WC predicts that orthorhombic ordered Ba0.5Sr0.5ZrO3 (space group Imm2) (remark: doubtful: it includes the strain energy of another functional's geometry) has an alloy formation enthalpy from the Imma parent compounds SrZrO3 and BaZrO3 of 9.508 meV atom⁻¹.